BiSSc<sub>2</sub> in R-3m, rhombohedral / r2SCAN+SOC / electronic density of states near the Fermi level (within about 0.2 eV): 0.518 states/eV per atom
CuLa<sub>3</sub> in Imm2, orthorhombic / PBEsol / electronic density of states near the Fermi level (within about 0.2 eV): 1.057 states/eV per atom / ⟨v<sub>F</sub>⟩: 2.678 10⁵ m/s / E − E(Pnma): 23.73 meV per atom
Co<sub>2</sub>Ni<sub>3</sub>Pd<sub>3</sub> in P2/m, monoclinic, +2% uniaxial deformation along [010], cell otherwise fixed / r2SCAN / electronic density of states near the Fermi level (within about 0.2 eV): 0.999 states/eV per atom / spin polarization near the Fermi level: -72.89 % / max. atomic spin moment m<sub>s</sub>: 2.059 μB
HfSb<sub>4</sub>Sr<sub>2</sub>Zr in P2/m, monoclinic / HSE06 / electronic density of states near the Fermi level (within about 0.2 eV): 0.134 states/eV per atom
Ge<sub>3</sub>La in P6<sub>3</sub>/mmc, hexagonal, using the EuGe<sub>3</sub> cell parameters / r2SCAN (remark: doubtful) / electronic density of states near the Fermi level (within about 0.2 eV): 0.318 states/eV per atom
CoCu<sub>3</sub>Ni<sub>4</sub> in Cmm2, orthorhombic / MVS / electronic density of states near the Fermi level (within about 0.2 eV): 1.083 states/eV per atom / spin polarization near the Fermi level: -74.53 % / max. atomic spin moment m<sub>s</sub>: 1.959 μB
α-Sr2VO4 in I4/mmm / LDA / electronic density of states near the Fermi level (within about 0.2 eV): 0.328 states/eV per atom / spin polarization near the Fermi level: 80.57 % / max. atomic spin moment m<sub>s</sub>: 0.679 μB
Al<sub>4</sub>As<sub>3</sub>InN<sub>2</sub> in I-4m2, tetragonal / HSE06 / electronic density of states near the Fermi level (within about 0.2 eV): 0.074 states/eV per atom / VRH shear modulus G: 46.75 GPa / VRH Young's modulus: 121.4 GPa / c<sub>11</sub>: 177.9 GPa / c<sub>12</sub>: 66.47 GPa / c<sub>13</sub>: 79.42 GPa
Ta2NbGe2 in P4/mbm / HLE17 / electronic density of states near the Fermi level (within about 0.2 eV): 0.661 states/eV per atom
CoNi<sub>3</sub>Pt<sub>2</sub> in Pmmm, orthorhombic, P = 4 GPa / LDA / electronic density of states near the Fermi level (within about 0.2 eV): 1.440 states/eV per atom / spin polarization near the Fermi level: -51.54 % / max. atomic spin moment m<sub>s</sub>: 1.780 μB
Rh3NiAl4 in P4/mmm / AM05 / electronic density of states near the Fermi level (within about 0.2 eV): 0.402 states/eV per atom
NbNiRu<sub>2</sub> in P4/mmm, tetragonal, (100) in-plane biaxial strain of -3.6%, no out-of-plane cell relaxation / r2SCAN / electronic density of states near the Fermi level (within about 0.2 eV): 0.722 states/eV per atom / ⟨v<sub>F</sub>⟩: 4.807 10⁵ m/s / strain-induced change in total energy: 77.14 meV per atom / average in-plane normal stress (+ tensile, − compressive): -26.81 GPa
MoP<sub>2</sub>Sb<sub>2</sub>W in Cm, monoclinic, -1.2% isotropic strain within the (001) plane / PBEsol / electronic density of states near the Fermi level (within about 0.2 eV): 0.213 states/eV per atom / strain-induced change in total energy: 4.690 meV per atom / average in-plane normal stress (+ tensile, − compressive): -3.553 GPa
AgFe<sub>8</sub> in I4/mmm, tetragonal / r2SCAN / electronic density of states near the Fermi level (within about 0.2 eV): 0.654 states/eV per atom / spin polarization near the Fermi level: -61.26 % / max. atomic spin moment m<sub>s</sub>: 2.840 μB
Cr<sub>3</sub>Sn in Pm-3n, cubic / r2SCAN / electronic density of states near the Fermi level (within about 0.2 eV): 0.934 states/eV per atom
AsNdPRu<sub>2</sub> in I4mm, tetragonal / HSE06 / electronic density of states near the Fermi level (within about 0.2 eV): 0.864 states/eV per atom / spin polarization near the Fermi level: 64.36 % / max. atomic spin moment m<sub>s</sub>: 3.431 μB